First-principles data

According to rev-vdW-DF2, gaseous Fe(C10H16NO)(C5H5) (C10H16NO has SMILES CC([c-]1ccc(CO)c1)N(C)C) (from the crystal with space group P212121, 4 formula units per primitive cell) has a dipole moment μ of 1.66 D and an average iron–carbon bond length of 2.034 Å.
At the r²SCAN level, Ta-site W (W_Ta) in Ta4N3 (I4/mmm, No. 139) (vacancy-ordered rock-salt structure, lowest-energy inequivalent site) shows a net Bader charge of tungsten of 0.88 e, a W magnetic moment of 0 μ_B, a defect relaxation volume of -1.7 Å³ and a shortest tungsten-nitrogen distance of 2.13 Å.
At the r2SCAN+rVV10//rev-vdW-DF2 level, Ir(CF3C(O)CC(CF3)O) adsorbed on Ir(100) (remark: the same calculation in rev-vdW-DF2 missed its lab check) shows an energy of formation from Ir(s), H2O(g), CH4(g), HF(g) and H2(g) of 9.47 eV.
At the PBEsol ΔSCF on r2SCAN+rVV10 geometries level, a surface N atom (bonded to 2 H and Si, and to Si of the adsorbate; donating an H bond to N; level with the adsorbate-free surface's top heavy atom; one of 2 alike) beside intact adsorbed SiH2Cl2 on β-Si3N4(10-10) (4.5 NH2/nm², 4.5 NH/nm²) (adsorbate coverage of 0.76 per nm²) (remark: its lab check passed, but had no case like this) shows a N 1s core-level binding energy (CLBE, from the surface's pre-adsorption vacuum level, aligned to one measured peak) of 403.38 eV and a binding energy offset of the nitrogen 1s photoemission peak from the substrate's own peak of 1.91 eV.